## ZrO2 (amorphous), one triplet O2 molecule
r²SCAN on r²SCAN+rVV10 geometries results
remark: not checked against measurements; a learned potential made the glass; the search can miss sites where the gas takes an electron or reacts; in some cells the gas is partly an ion, which semilocal DFT favours, or some of the gas's spin passes to the glass
ΔE_sol (free gas → lowest-energy site, negative if exothermic, median over 5 cells): 1.13 eV

## porous organosilicate glass (SiCOH) with a CH3:Si ratio of 2:3 (Si27C18O45H54 model), one NO molecule
r²SCAN+rVV10 results
remark: not checked against measurements; the glass is a bond-switching model; the search can miss sites where the gas takes an electron or reacts
ΔE_sol (free gas → lowest-energy site, negative if exothermic, median over 5 cells): -0.25 eV
zero-point-corrected solution energy at the lowest-energy site (gas-phase reference, negative when bound, median over 5 cells): -0.23 eV

## GeO2 (amorphous), one H2 molecule
rev-vdW-DF2 on r²SCAN+rVV10 geometries results
remark: not checked against measurements; a learned potential made the glass
ΔE_sol (free gas → lowest-energy site, negative if exothermic, median over 5 cells): -0.13 eV

## TiSi2O6 (amorphous), one Cl2 molecule
r²SCAN on r²SCAN+rVV10 geometries results
remark: not checked against measurements; a learned potential made the glass; for the intact gas, which may also react with the glass; in some cells counted from a lower form of the glass
ΔE_sol (free gas → lowest-energy site, negative if exothermic, median over 5 cells): -0.11 eV